Calculated properties

formula; case; method; remark; thermochemical threshold energy at 0 K [eV]
gas-phase dissociative electron capture by [InBr3(py)] producing Br⁻ and neutral [InBr2(py)]; py: pyridine; PBE0-D3(BJ)//ωB97X-D3(BJ); not checked against measurements; 0.18
electron-impact polar dissociation of BaF gas to F⁻ + Ba⁺; -; ωB97M-V//ωB97X-D3(BJ); not checked against measurements; 7.78
the gas-phase dissociative ionization e⁻ + TeCl(SMe) → TeCl + SMe⁺ + 2 e⁻; -; ωB97M-V//ωB97X-D3(BJ); not checked against measurements; 11.35
gas-phase dissociative electron attachment e⁻ + GaPhCl2 → GaCl2 + Ph⁻; -; r2SCAN-D4//ωB97X-D3(BJ); not checked against measurements; 2.55
gas-phase dissociative attachment (e + Al(NH2) → NH2 + Al⁻); -; B2GP-PLYP-D3(BJ)//ωB97X-D3(BJ); not checked against measurements; 4.02
the gas-phase dissociative ionization e⁻ + Mo(C2Me2)(CO)4 → Mo(CO)4 + MeC≡CMe⁺ + 2 e⁻; C2Me2: 2-butyne; PBE0-D3(BJ)//ωB97X-D3(BJ); not checked against measurements; 10.93
the gas-phase dissociative ionization e⁻ + GeCl3(NMe2) → GeCl3⁺ + NMe2 + 2 e⁻; -; B2GP-PLYP-D3(BJ)//ωB97X-D3(BJ); not checked against measurements; 11.61
gas-phase ion-pair formation e⁻ + SnH2(OMe2) → SnH2⁻ + Me2O⁺ + e⁻; -; B2GP-PLYP-D3(BJ)//ωB97X-D3(BJ); not checked against measurements; 9.39
neutral loss of OH on electron ionization of gaseous MnO(OH) (products: MnO⁺ + OH + 2 e⁻); -; PBE0-D3(BJ)//ωB97X-D3(BJ); not checked against measurements; 12.18
electron-induced dipolar dissociation of gaseous MnCl(CO)2 into Cl⁻ and Mn(CO)2⁺; -; B2GP-PLYP-D3(BJ)//ωB97X-D3(BJ); "not checked against measurements; spin-contaminated"; 6.86
gas-phase dissociative ionization e⁻ + Sb(NMe2) → Sb⁺ + NMe2 + 2 e⁻; -; r2SCAN-D4//ωB97X-D3(BJ); "not checked against measurements; a ground state's spin is unsure; an atom's spin-orbit lowering may be too small"; 10.64
the gas-phase ion-pair formation e⁻ + Si(allyl)H3 → Si(allyl)H2⁺ + H⁻ + e⁻; -; ωB97M-V//ωB97X-D3(BJ); not checked against measurements; 9.53
the gas-phase dissociative electron attachment e⁻ + GeMe2(OMe)2 → GeMe(OMe)2⁻ + CH3; -; r2SCAN-D4//ωB97X-D3(BJ); not checked against measurements; 1.25
gas-phase dissociative ionization e⁻ + BMe2(AsH3) → BMe2 + AsH3⁺ + 2 e⁻; -; r2SCAN-D4//ωB97X-D3(BJ); "not checked against measurements; the neutral has a lower form"; 10.27
gas-phase dipolar dissociation e⁻ + ZnCl2(NH3) → ZnCl2⁻ + NH3⁺ + e⁻; -; CCSD(T)//ωB97X-D3(BJ); not checked against measurements; 9.98
ZrBr2 + O⁻ channel of DEA to gaseous ZrOBr2; -; PBE0-D3(BJ)//ωB97X-D3(BJ); not checked against measurements; 6.02